At the r2SCAN level, a Si-for-Ga substitution paired with an In-for-Ga substitution (Si_Ga–In_Ga) in GaN (charge +1, C1 symmetry, local vibrational mode: the 6th highest of 7, in a phonon gap) shows an angle of the motion from the c axis (for the defect's Si) of 89 degrees.

At the r2SCAN level, N on O's site next to P on Ge's site in alpha-quartz GeO2 in P3121 (charge 0, C1 symmetry, local vibrational mode: the 3rd highest of 7, shared by the defect's P and N, in a phonon gap) shows an angle of the motion from the c axis (for the defect's N) of 82 degrees.